Calculated properties

Crystal; System; Theory; Remark; Result
stepped Si(001)-(2×1) with rebonded SB steps, H-terminated except at the reaction site; reaction SiH3CH3(g) → SiH2CH3* + H* (dissociative adsorption) at two neighbouring rebonded atoms at a step's foot (bare Ge and bare Ge), 4.73 nm² slab cell; transition-state theory on rev-vdW-DF2//r²SCAN+rVV10; r2SCAN+rVV10 missed its lab check on barriers; "log10 of the rate coefficient in s⁻¹ for crossing the barrier out of the adsorbed state at 800 °C 11.2; log10 of the rate coefficient in s⁻¹ for crossing the barrier out of the adsorbed state at 1000 °C 11.4"
H-terminated Si(001)-(2×1) except at the reaction site; "reaction GeH3* + H* → GeH2* + H2(g) (elimination from an adsorbed fragment; the group's H leaves with the other site's H, and its Ge atom bonds to that site) at the two atoms of one dimer (Si-GeH3 and Si-H), 2.36 nm² slab cell"; transition-state theory on RPBE//r²SCAN+rVV10; "not checked against measurements; a lower path may exist; the saddle may be that of another motion"; "log10 k (k in s⁻¹) at 400 °C -3.0; log10 k (k in s⁻¹) at 600 °C 1.2; log10 k (k in s⁻¹) at 800 °C 3.8; log10 k (k in s⁻¹) at 1000 °C 5.6"